Computed values

DFT-r2SCAN gives Al1 As2 In3 Sb2 [R3m] (+2.4% (0001) biaxial strain, out-of-plane dimension fixed) a mean distance to the nearest neighbour of 2.679 Å, a shortest distance from Sb to its first shell of neighbours of 2.805 Å and a longest distance from Sb to its first shell of neighbours of 2.855 Å. DFT-HSE06 predicts that CsSnH [Ama2] (+2.25% shear strain between [010] and [100]) has a mean distance to the nearest neighbour of 2.166 Å, a shortest distance from H to its first shell of neighbours of 1.798 Å and a longest distance from H to its first shell of neighbours of 1.798 Å. DFT-r2SCAN predicts that Ba3 Lu2 O6 [I4/mmm] (at the lattice parameters of Ba3In2O6) has a mean distance to the nearest neighbour of 2.252 Å and a mean distance from the Lu site to its 5 nearest neighbours of 2.130 Å. DFT-HSE06 predicts that Be1 Cd2 Te4 Zn1 [R3m] (+3% (0001) biaxial strain, out-of-plane dimension fixed) has a mean distance to the nearest neighbour of 2.666 Å, a shortest distance from Be to its first shell of neighbours of 2.435 Å and a longest distance from Be to its first shell of neighbours of 2.704 Å. DFT-r2SCAN gives Cd5 Se6 Zn1 [P3m1] (at the lattice parameters of Cd5ZnS6) a mean distance to the nearest neighbour of 2.494 Å and a mean distance from the Se site to its 4 nearest neighbours of 2.514 Å. DFT-r2SCAN gives Al1 Zr1 [Cmcm] (at the lattice parameters of ZrSi) a mean distance to the nearest neighbour of 2.594 Å and a mean distance from the Al site to its 9 nearest neighbours of 2.718 Å. DFT-r2SCAN predicts that ZnNiP [I4/mmm] (on the lattice of MgNiP) has a mean distance to the nearest neighbour of 2.452 Å and a mean distance from the Zn site to its 9 nearest neighbours of 2.654 Å. DFT-r2SCAN gives Ge2 Ti1 [Fddd] (at the lattice parameters of TiSi2) a mean distance to the nearest neighbour of 2.538 Å and a mean distance from the Ge site to its 10 nearest neighbours of 2.665 Å. DFT-r2SCAN predicts that Nb3 Ta1 [Cmcm] (at the lattice parameters of TaW3) has a mean distance to the nearest neighbour of 2.757 Å and a mean distance from the Nb site to its 8 nearest neighbours of 2.766 Å. DFT-PBEsol gives Al2 Ga1 N4 Y1 [P-42m] (at the lattice parameters of InGaAl2N4) a mean distance to the nearest neighbour of 1.940 Å and a mean distance from the Y site to its 4 nearest neighbours of 2.145 Å. DFT-PBEsol predicts that Cr1 Ir3 Mn3 V1 [P-6m2] (uniaxial ε_[11-20] = +2%, ε⊥ = 0) (remark: doubtful) has a mean distance to the nearest neighbour of 2.539 Å and a longest distance from Cr to its first shell of neighbours of 2.676 Å. DFT-PBEsol predicts that Fe2 Si1 [P-3m1] (+1% (0001) biaxial strain, out-of-plane dimension fixed) has a mean distance to the nearest neighbour of 2.372 Å, a shortest distance from Fe to its first shell of neighbours of 2.364 Å and a longest distance from Fe to its first shell of neighbours of 2.423 Å. DFT-r2SCAN gives ScAl3 [R-3m] (on the lattice of YAl3) a mean distance to the nearest neighbour of 2.872 Å and a mean distance from the Sc site to its 12 nearest neighbours of 3.059 Å. DFT-r2SCAN gives Cd2 Mo1 N4 W1 [P-6m2] (at the lattice parameters of Zn2WMoN4) a mean distance to the nearest neighbour of 2.111 Å and a mean distance from the Cd site to its 6 nearest neighbours of 2.240 Å. DFT-r2SCAN gives BaLu2O4 [Fd-3m] (on the lattice of BaY2O4) a mean distance to the nearest neighbour of 2.326 Å and a mean distance from the Lu site to its 6 nearest neighbours of 2.291 Å. DFT-r2SCAN gives Au1 Cu1 S1 [Cmcm] (at the lattice parameters of AgCuS) a mean distance to the nearest neighbour of 2.292 Å and a mean distance from the Au site to its 2 nearest neighbours of 2.357 Å. DFT-r2SCAN predicts that Au2 Hf3 [I4/mmm] (remark: doubtful) has a mean distance to the nearest neighbour of 2.890 Å. DFT-r2SCAN predicts that CuGa3As2Te2 [P-4m2] (+1% biaxial strain in the (110) plane, other dimensions held) has a mean distance to the nearest neighbour of 2.518 Å, a shortest distance from Cu to its first shell of neighbours of 2.558 Å and a longest distance from Cu to its first shell of neighbours of 2.558 Å. rVV10 predicts that Nb1 S3 Ta1 Te1 [P3m1] (at the lattice parameters of NbVS3Te) has a mean distance to the nearest neighbour of 2.544 Å and a mean distance from the Ta site to its 3 nearest neighbours of 2.460 Å. DFT-HSE06 gives Ba2 H2 Se1 [I4/mmm] (at the lattice parameters of Sr2SeH2) a mean distance to the nearest neighbour of 2.652 Å and a mean distance from the Ba site to its 4 nearest neighbours of 2.494 Å. DFT-r2SCAN predicts that Al1 Cu4 Ga1 S6 [Cm] (+2.4% (001) biaxial strain, out-of-plane dimension fixed) has a mean distance to the nearest neighbour of 2.284 Å, a shortest distance from Al to its first shell of neighbours of 2.279 Å and a longest distance from Al to its first shell of neighbours of 2.315 Å. DFT-r2SCAN gives AgAlSe2 [P-4m2] (+1.5% biaxial strain in the (001) plane, other dimensions held) a mean distance to the nearest neighbour of 2.493 Å, a shortest distance from Al to its first shell of neighbours of 2.433 Å and a longest distance from Al to its first shell of neighbours of 2.433 Å. DFT-r2SCAN predicts that Ge1 Mg3 Se4 [I-42m] (at the lattice parameters of Mg3SnSe4) has a mean distance to the nearest neighbour of 2.638 Å and a mean distance from the Ge site to its 4 nearest neighbours of 2.772 Å. r2SCAN+D3(BJ) predicts that Hf1 Se2 Te2 Zr1 [C2/m] (-2.4% (100) biaxial strain, out-of-plane dimension fixed) has a mean distance to the nearest neighbour of 2.724 Å, a shortest distance from Hf to its first shell of neighbours of 2.651 Å and a longest distance from Hf to its first shell of neighbours of 2.853 Å. DFT-r2SCAN predicts that Au1 Zr3 [P4/mmm] (at the lattice parameters of Nb3Au) has a mean distance to the nearest neighbour of 2.841 Å and a mean distance from the Zr site to its 14 nearest neighbours of 3.045 Å. DFT-r2SCAN predicts that Au1 Nb1 [Pmma] (at the lattice parameters of NbPt) has a mean distance to the nearest neighbour of 2.788 Å and a mean distance from the Au site to its 12 nearest neighbours of 2.841 Å. DFT-r2SCAN gives C3 Hf2 Nb1 [P-3m1] (uniaxial ε_[0001] = +1.6%, ε⊥ = 0) a mean distance to the nearest neighbour of 2.295 Å, a shortest distance from Nb to its first shell of neighbours of 2.276 Å and a longest distance from Nb to its first shell of neighbours of 2.276 Å. DFT-r2SCAN predicts that Li5 P1 S1 [P4/mmm] (uniaxial ε_[001] = +1.6%, ε⊥ = 0) has a mean distance to the nearest neighbour of 2.509 Å, a shortest distance from P to its first shell of neighbours of 2.613 Å and a longest distance from P to its first shell of neighbours of 2.874 Å. DFT-r2SCAN gives Cr1 W1 Zr4 [P4/mmm] (at the lattice parameters of Ta4WCr) a mean distance to the nearest neighbour of 2.721 Å and a mean distance from the Zr site to its 14 nearest neighbours of 2.978 Å. r2SCAN+D3(BJ) gives BiIn2SbTe6 [Cm] (+4.5% shear strain between [100] and [010]) a mean distance to the nearest neighbour of 2.948 Å, a shortest distance from In to its first shell of neighbours of 2.910 Å and a longest distance from In to its first shell of neighbours of 3.146 Å. DFT-r2SCAN gives C1 Cu2 Sc2 [R-3m] (at the lattice parameters of Sc2Ag2C) a mean distance to the nearest neighbour of 2.394 Å and a mean distance from the Cu site to its 13 nearest neighbours of 3.120 Å. DFT-r2SCAN predicts that Cd1 P2 [I4122] (at the lattice parameters of CdAs2) has a mean distance to the nearest neighbour of 2.403 Å and a mean distance from the P site to its 4 nearest neighbours of 2.493 Å.